* wurtz-stannite AgCd2GaS4: r2SCAN ⟨V_Bader⟩(Ag) 22.7 Å³, ⟨V_Bader⟩(Cd) 20.3 Å³, ⟨V_Bader⟩(Ga) 12.6 Å³, ⟨V_Bader⟩(S) 28.0 Å³
* Sc2Ag (Cmcm): r2SCAN ⟨V_Bader⟩(Sc) 15.5 Å³, ⟨V_Bader⟩(Ag) 30.4 Å³
* 6H-perovskite Ba3ZrIr2O9: r2SCAN ⟨V_Bader⟩(Ba) 21.8 Å³, ⟨V_Bader⟩(Zr) 9.9 Å³, ⟨V_Bader⟩(Ir) 11.6 Å³, ⟨V_Bader⟩(O) 12.3 Å³
* CuHg2GaSe4 (I-42m): r2SCAN+rVV10 ⟨V_Bader⟩(Cu) 15.6 Å³, ⟨V_Bader⟩(Hg) 26.3 Å³, ⟨V_Bader⟩(Ga) 15.1 Å³, ⟨V_Bader⟩(Se) 29.2 Å³
* ZnFeGe2O6 (C2/c): r2SCAN+U ⟨V_Bader⟩(Zn) 9.1 Å³, ⟨V_Bader⟩(Fe) 9.3 Å³, ⟨V_Bader⟩(Ge) 7.9 Å³, ⟨V_Bader⟩(O) 13.2 Å³
* Ba2Sb2Te (I4/mmm): r2SCAN+rVV10 ⟨V_Bader⟩(Ba) 29.0 Å³, ⟨V_Bader⟩(Sb) 36.9 Å³, ⟨V_Bader⟩(Te) 50.4 Å³
* ZrPd2Au2 (C2/m): r2SCAN ⟨V_Bader⟩(Zr) 12.6 Å³, ⟨V_Bader⟩(Pd) 16.9 Å³, ⟨V_Bader⟩(Au) 19.2 Å³
* Ni2PtP (Cmcm): r2SCAN ⟨V_Bader⟩(Ni) 9.7 Å³, ⟨V_Bader⟩(Pt) 16.8 Å³, ⟨V_Bader⟩(P) 11.3 Å³
* Co3O2F4 (P-1): r2SCAN+U ⟨V_Bader⟩(Co) 8.3 Å³, ⟨V_Bader⟩(O) 12.8 Å³, ⟨V_Bader⟩(F) 12.0 Å³
* LaMgAuZn (F-43m): r2SCAN ⟨V_Bader⟩(La) 22.0 Å³, ⟨V_Bader⟩(Mg) 8.0 Å³, ⟨V_Bader⟩(Au) 34.1 Å³, ⟨V_Bader⟩(Zn) 25.9 Å³
* La2HfZrPt2 (Ibam): r2SCAN ⟨V_Bader⟩(La) 26.3 Å³, ⟨V_Bader⟩(Hf) 15.6 Å³, ⟨V_Bader⟩(Zr) 15.6 Å³, ⟨V_Bader⟩(Pt) 35.1 Å³
* Ca3RhAu2 (Pnma): r2SCAN ⟨V_Bader⟩(Ca) 15.0 Å³, ⟨V_Bader⟩(Rh) 27.6 Å³, ⟨V_Bader⟩(Au) 37.8 Å³
* ZrTe5 (Cm): r2SCAN+rVV10 ⟨V_Bader⟩(Zr) 14.7 Å³, ⟨V_Bader⟩(Te) 36.4 Å³
* NiGe2 (C2/m): r2SCAN ⟨V_Bader⟩(Ni) 12.4 Å³, ⟨V_Bader⟩(Ge) 16.3 Å³
* Al4V2O9 (P-3c1): r2SCAN+U ⟨V_Bader⟩(Al) 3.2 Å³, ⟨V_Bader⟩(V) 7.8 Å³, ⟨V_Bader⟩(O) 12.0 Å³
* Ge2As2Se5 (P-3m1): r2SCAN+rVV10 ⟨V_Bader⟩(Ge) 17.2 Å³, ⟨V_Bader⟩(As) 18.0 Å³, ⟨V_Bader⟩(Se) 26.5 Å³